{"compound": "Sm4N2S3", "space_group": "C2/m", "method": "r2SCAN meta-GGA", "remark": "4f levels left out", "theoretical density [g cm⁻³]": 5.87}